Calculated properties

Formula  System  Functional  Remark  Binding energy (positive if bound) relative to interstitial H 5.0 Å into the Al0.25Ga0.75N (Fermi level at the CBM of GaN) [eV]
Si on Ga's site with added H near the interface of pseudomorphic Al0.25Ga0.75N on GaN(0001)  4.2 Å into the Al0.25Ga0.75N from interface 1, the Ga face, (0001), of GaN against Al0.25Ga0.75N  r2SCAN meta-GGA  one site in one model; not checked against measurements  0.63